Simulation summary

crystal; space group; system; method; remark; result
rhombohedral Al₃B₄N₇; No. 160; C-on-N substitution (site 2 of 7), 4.76% C; r²SCAN; -; "net spin magnetic moment per cell 1 μ_B; maximum spin magnetic moment on a single atom 0.337 μ_B"
AgAlO2; Pna21; Ni substituting for Al, 1 in 8; GGA-PBEsol; -; "net spin magnetic moment per cell 3 μ_B; maximum spin magnetic moment on a single atom 1.778 μ_B"
trigonal Ti₃Si₅C₈; No. 156; P-on-Si substitution (site 1 of 5), 20% P; r²SCAN0; doubtful: the moment doesn't fit the electron count, so bands are partly filled on this k-mesh; "net spin magnetic moment per cell 0.625 μ_B; maximum spin magnetic moment on a single atom 0.113 μ_B"
monoclinic LaBrI₂; No. 11; neutral vacancy on the La sublattice, 32-atom cell; r²SCAN; -; "net spin magnetic moment per cell 3 μ_B; maximum spin magnetic moment on a single atom 0.386 μ_B"
tetragonal CuBO₂; No. 122; Pb-on-B substitution, 1 in 10; GGA-PBEsol; -; "net spin magnetic moment per cell 1 μ_B; maximum spin magnetic moment on a single atom 0.217 μ_B"
Ta2Pd9Ni; P4/mmm; neutral Ni vacancy, 48-atom cell; GGA-PBEsol; doubtful; net spin magnetic moment per cell 2.163 μ_B
monoclinic Sc₂MnS₄; No. 12; Cl-on-S substitution (4-fold site), 1 in 16; HSE06; doubtful; "net spin magnetic moment per cell 0.250 μ_B; maximum spin magnetic moment on a single atom 4.458 μ_B"
scheelite-type ZrGeO₄; -; Cd-on-Zr substitution, 1 in 4; GGA-PBEsol; -; "net spin magnetic moment per cell 2 μ_B; maximum spin magnetic moment on a single atom 0.190 μ_B"
CrPS₃Te; -; Mn-on-Cr substitution in a sheet, 1 in 6; r²SCAN; doubtful: the moment doesn't fit the electron count, so bands are partly filled on this k-mesh; "net spin magnetic moment per cell 18.5 μ_B; maximum spin magnetic moment on a single atom 3.463 μ_B"
monoclinic Sc₃GaAl₂N₆; No. 6; neutral vacancy on the Sc sublattice (site 1 of 3), 24-atom cell; r²SCAN; doubtful: the moment doesn't fit the electron count, so bands are partly filled on this k-mesh; "net spin magnetic moment per cell 2.618 μ_B; maximum spin magnetic moment on a single atom 0.583 μ_B"
orthorhombic LiMnO₂; No. 70; Mg-on-Li substitution, 1 in 8; TM; -; "net spin magnetic moment per cell 1 μ_B; maximum spin magnetic moment on a single atom 4.302 μ_B"
CaGeO3 perovskite; Pnma; K substituting for Ca, 25% K; GGA-PBEsol; doubtful: the moment doesn't fit the electron count, so bands are partly filled on this k-mesh; "net spin magnetic moment per cell 0.530 μ_B; maximum spin magnetic moment on a single atom 0.066 μ_B"
perovskite ZnGeO₃; No. 62; Ag-on-Zn substitution, 1 in 8; r²SCAN; -; "net spin magnetic moment per cell 1 μ_B; maximum spin magnetic moment on a single atom 0.453 μ_B"
trigonal ordered Rb₁.₅K₀.₅NaBi; No. 156; Te-on-Bi substitution (site 1 of 2), 1 in 8; GGA-PBEsol; doubtful; "net spin magnetic moment per cell 0.215 μ_B; maximum spin magnetic moment on a single atom 0.009 μ_B"
SO3; P21/c; V substituting for S, 1 in 8; rVV10; -; "net spin magnetic moment per cell 1 μ_B; maximum spin magnetic moment on a single atom 0.367 μ_B"
chalcopyrite CuAlS₂; -; Ni-on-Al substitution, 1 in 8; GGA-PBEsol; doubtful: the moment doesn't fit the electron count, so bands are partly filled on this k-mesh; "net spin magnetic moment per cell 1.593 μ_B; maximum spin magnetic moment on a single atom 0.732 μ_B"
monoclinic CrAuSe₄; No. 10; neutral vacancy on the Au sublattice, 24-atom cell; M06; doubtful; "net spin magnetic moment per cell 0.000 μ_B; maximum spin magnetic moment on a single atom 3.326 μ_B"
ScCo; Pm-3m; Al substituting for Co, 1 in 16; r²SCAN+rVV10; doubtful; net spin magnetic moment per cell 5.987 μ_B
orthorhombic Al₂SiO₅; No. 58; Cr-on-Al substitution (6-fold site), 1 in 8; r²SCAN; -; "net spin magnetic moment per cell 3 μ_B; maximum spin magnetic moment on a single atom 2.503 μ_B"
tetragonal PtS; -; Mo-on-Pt substitution, 1 in 16; r²SCAN; doubtful: the cell's symmetry or starting geometry may have kept it from a lower structure; "net spin magnetic moment per cell 0.041 μ_B; maximum spin magnetic moment on a single atom 0.036 μ_B"
hexagonal Mg₃BN₃; -; Se-on-B substitution, 25% Se; vdW-DF2; doubtful; "net spin magnetic moment per cell 0.101 μ_B; maximum spin magnetic moment on a single atom 0.024 μ_B"
YGe2TaO8; I-4; neutral Ge vacancy (site 2 of 2), 24-atom cell; WC; -; "net spin magnetic moment per cell 4 μ_B; maximum spin magnetic moment on a single atom 0.446 μ_B"
monoclinic ZnAl₄O₇; No. 15; neutral vacancy on the Al sublattice (site 2 of 2), 48-atom cell; r²SCAN; -; "net spin magnetic moment per cell 3 μ_B; maximum spin magnetic moment on a single atom 0.711 μ_B"
rock-salt SrPo; -; As-on-Po substitution, 1 in 16; r²SCAN+D3(BJ)-ATM; doubtful; "net spin magnetic moment per cell 0.250 μ_B; maximum spin magnetic moment on a single atom 0.144 μ_B"
Ba3SSe2; C2/c; Sb substituting for S, 1 in 6; LDA; -; "net spin magnetic moment per cell 1 μ_B; maximum spin magnetic moment on a single atom 0.551 μ_B"
eulytine-type Bi₄Ge₃O₁₂; -; Pd-on-Ge substitution, 1 in 6; r²SCAN+D3(BJ)-ATM; -; "net spin magnetic moment per cell 2 μ_B; maximum spin magnetic moment on a single atom 0.727 μ_B"
trigonal RaCo₂F₆; No. 162; neutral vacancy on the Co sublattice, 27-atom cell; GGA-PBEsol; -; "net spin magnetic moment per cell 17 μ_B; maximum spin magnetic moment on a single atom 2.867 μ_B"
Rh2O3(II)-type Fe₂O₃; -; C-on-O substitution (site 1 of 2), 1 in 24; r²SCAN+rVV10; doubtful: the run may have ended in a false, metastable or unconverged electronic or spin state; net spin magnetic moment per cell 67.99 μ_B
α-Cu3V2O8; P-1; Ta substituting for V, 1 in 4; r²SCAN+rVV10; -; "net spin magnetic moment per cell 6 μ_B; maximum spin magnetic moment on a single atom 0.700 μ_B"
tetragonal BaTa₂O₆; No. 123; neutral vacancy on the O sublattice (4-fold site), 36-atom cell; r²SCAN+rVV10; doubtful: the moment doesn't fit the electron count, so bands are partly filled on this k-mesh; "net spin magnetic moment per cell 1.482 μ_B; maximum spin magnetic moment on a single atom 0.128 μ_B"
CoTeI; -; neutral Te on the I site in a sheet, 36-atom cell; r²SCAN+rVV10; doubtful: the moment doesn't fit the electron count, so bands are partly filled on this k-mesh; "net spin magnetic moment per cell 2.567 μ_B; maximum spin magnetic moment on a single atom 0.515 μ_B"
BiTaO4; P-1; Mg substituting for Bi (site 1 of 2), 1 in 4; WC; -; "net spin magnetic moment per cell 0.989 μ_B; maximum spin magnetic moment on a single atom 0.197 μ_B"